DFT results

the gas-phase reaction Hf(MeCp)H3 → Hf(MeCp)H2 + H was studied in PBE0-D3(BJ), where its r(Hf-H), leaving ligand, reactant geometry equals 1.852 angstrom, its Σ(Wiberg-Mayer bond orders) to the leaving ligand equals 0.83, its relaxed force constant of the dissociating bond equals 161 N/m, its sum of Bader atomic charges over the leaving ligand in the reactant equals -0.58 e and its electronic bond dissociation energy without fragment relaxation equals 344 kJ/mol. the gas-phase reaction HfCp2H2 → HfCp2H + H was studied in PBE0-D3(BJ), where its r(Hf-H), leaving ligand, reactant geometry equals 1.843 angstrom, its Σ(Wiberg-Mayer bond orders) to the leaving ligand equals 0.81, its relaxed force constant of the dissociating bond equals 160 N/m, its sum of Bader atomic charges over the leaving ligand in the reactant equals -0.54 e and its electronic bond dissociation energy without fragment relaxation equals 330 kJ/mol.